Computed values

GaP, (N$_{\mathrm{P}}$–v$_{\mathrm{Ga}}$) defect complex, defect charge -1, point group C3v by r²SCAN (remark: the cell may be too small) -> average N–Ga bond length (3 bonds of the defect N, 64-site supercell, single k-point) 1.913 Å, net μ$_{spin}$ 2 Bohr magnetons